Simulation summary

Compound; Symmetry; System; Method; Remark; Result
(1 0 1) Ni₂HfSi surface; Pnma, orthorhombic; -; r2SCAN; on (101), with the saddle 1.06 eV below the gas; barrier to splitting gaseous H2O in r2SCAN 0.00 eV
(0 0 1) ZrTaN surface; P4/nmm, tetragonal; -; r2SCAN; on (001), with the saddle 0.50 eV below the gas; barrier to splitting gaseous H2O in r2SCAN 0.00 eV
(101̄0) Hf₅Pb₃B surface; P6₃/mcm, hexagonal; -; r2SCAN; on (10−10), with the saddle 0.51 eV below the gas; barrier to splitting gaseous H2O in r2SCAN 0.00 eV
(2 1 1) Hf₃Ge₂ surface; P4/mbm, tetragonal; -; r2SCAN; on (211), with the saddle 1.17 eV below the gas; barrier to splitting gaseous H2O in r2SCAN 0.00 eV
(1 1 0) B3 aluminum antimonide surface; -; -; r2SCAN; on (110), with the saddle 0.35 eV below the gas; barrier to splitting gaseous H2O in r2SCAN 0.00 eV
(0001) MgMn₆Sn₆ surface; P6/mmm, hexagonal; -; r2SCAN; on (0001), with the saddle 0.49 eV below the gas; barrier to splitting gaseous H2O in r2SCAN 0.00 eV
(1 0 0) Ti₄C₃N surface; Pm3̄m, cubic; -; r2SCAN; on the Ti2CN side of (100), with the saddle 0.16 eV below the gas; barrier to splitting gaseous H2O in r2SCAN 0.00 eV
(0001) Ag₃Ga surface; P6̄m2, hexagonal; -; r2SCAN; on the Ga side of (0001), next to Ga; "barrier to splitting gaseous H2O in r2SCAN 0.92 eV; energy of H2O's fragments side by side in r2SCAN 0.46 eV; transition-state energy for splitting H2O in r2SCAN 0.924 eV"
(0 1 0) Ti₃MoRh surface; Cmcm, orthorhombic; -; the study of a molecule's splitting in DFT (r2SCAN, on a path from the gas that only a learned potential relaxed); on (010); barrier to splitting gaseous H2O in r2SCAN 0.00 eV
(0 0 1) NiTi₆N₄ surface; I4/mmm, tetragonal; -; r2SCAN; on (001), with the saddle 0.12 eV below the gas; barrier to splitting gaseous H2O in r2SCAN 0.00 eV
(2 0 1) Ti₂BeSi₂ surface; P4/mbm, tetragonal; -; r2SCAN; on (201), with the saddle 0.39 eV below the gas; barrier to splitting gaseous H2O in r2SCAN 0.00 eV
USb; Pm-3m; (110) surface; r2SCAN; on (110), with the saddle 0.12 eV below the gas; barrier to splitting gaseous H2O in r2SCAN 0.00 eV
Ti3TlN; Pm-3m; (100) surface; r2SCAN; on the Ti2N side of (100), with the saddle 0.46 eV below the gas; barrier to splitting gaseous H2O in r2SCAN 0.00 eV
LiIr4Al3; I4/mmm; (001) surface; r2SCAN; on the LiAl side of (001), with the saddle 0.20 eV below the gas; barrier to splitting gaseous H2O in r2SCAN 0.00 eV
(101̄4) UTaC₂ surface; R3̄m, rhombohedral; -; the study of a molecule's splitting in DFT (r2SCAN, on a path from the gas that only a learned potential relaxed); on (10−14); barrier to splitting gaseous H2O in r2SCAN 0.00 eV
Gd2Al3; Fdd2; (331) surface; r2SCAN; on the second side of (331), with the saddle 0.81 eV below the gas; barrier to splitting gaseous H2O in r2SCAN 0.00 eV
Hf8N5; P-4m2; (201) surface; r2SCAN; on the first side of (201), with the saddle 1.24 eV below the gas; barrier to splitting gaseous H2O in r2SCAN 0.00 eV
Sc4AsTe3; P63/mmc; (10-10) surface; r2SCAN; on (10−10), with the saddle 0.30 eV below the gas; barrier to splitting gaseous H2O in r2SCAN 0.00 eV
B2 TiCo; Pm-3m; (110) surface; r2SCAN; on (110), with the saddle 0.58 eV below the gas; barrier to splitting gaseous H2O in r2SCAN 0.00 eV
(1 1 0) K₂InBi surface; Pbcm, orthorhombic; -; r2SCAN; on (110), with the saddle 0.20 eV below the gas; barrier to splitting gaseous H2O in r2SCAN 0.00 eV
(0 2 1) hafnium digermanide surface; Cmcm, orthorhombic; -; r2SCAN; on (021), with the saddle 0.25 eV below the gas; barrier to splitting gaseous H2O in r2SCAN 0.00 eV
(0 1 0) Pt₃Bi₂Se₂ surface; C2/m, monoclinic; -; r2SCAN; on the PtBi2 side of (010), O next to Bi, H to Pt; "barrier to splitting gaseous H2O in r2SCAN 0.57 eV; barrier to splitting adsorbed H2O in r2SCAN 0.82 eV; transition-state energy for splitting H2O in r2SCAN 0.572 eV; energy of H2O's fragments side by side in r2SCAN -0.14 eV"
(011̄1) anti-CdI2-type tantalum hemicarbide surface; -; -; r2SCAN; on (01−11), with the saddle 0.67 eV below the gas; barrier to splitting gaseous H2O in r2SCAN 0.00 eV
(1 1 0) Y₅AsTe₄ surface; I4/mmm, tetragonal; -; r2SCAN; on (110), with the saddle 0.07 eV below the gas; barrier to splitting gaseous H2O in r2SCAN 0.00 eV
(1 0 0) antiperovskite Ti₃InN surface; -; -; r2SCAN; on the Ti2N side of (100), with the saddle 0.34 eV below the gas; barrier to splitting gaseous H2O in r2SCAN 0.00 eV
(2 0 1) Ti₃Rh₅ surface; Pbam, orthorhombic; -; r2SCAN; on (201), with the saddle 0.69 eV below the gas; barrier to splitting gaseous H2O in r2SCAN 0.00 eV
(1 3 1) monoclinic Nb₆C₅ surface; -; -; r2SCAN; on (131), with the saddle 0.07 eV below the gas; barrier to splitting gaseous H2O in r2SCAN 0.00 eV
(101̄0) CaCu5-type LaCu₅ surface; P6/mmm, hexagonal; -; r2SCAN; on the LaCu side of (10−10), with the saddle 0.83 eV below the gas; barrier to splitting gaseous H2O in r2SCAN 0.00 eV
(0 0 1) MnGa₂ surface; P4/mmm, tetragonal; -; r2SCAN; on (001), next to Ga; "barrier to splitting gaseous H2O in r2SCAN 0.29 eV; barrier to splitting adsorbed H2O in r2SCAN 0.65 eV; transition-state energy for splitting H2O in r2SCAN 0.286 eV; energy of H2O's fragments side by side in r2SCAN -0.79 eV"
Zr3N; R-3c; (11-23) surface; r2SCAN; on (11−23), with the saddle 1.00 eV below the gas; barrier to splitting gaseous H2O in r2SCAN 0.00 eV
(101̄0) CaCu₂Zn₃ surface; P6/mmm, hexagonal; -; r2SCAN; on the CaZn side of (10−10), with the saddle 0.54 eV below the gas; barrier to splitting gaseous H2O in r2SCAN 0.00 eV
güggenite (Cu₂MgO₃); -; (1 1 0) surface; the study of a molecule's splitting in DFT (r2SCAN, on a path from the gas that only a learned potential relaxed); on (110); barrier to splitting gaseous H2O in r2SCAN 0.00 eV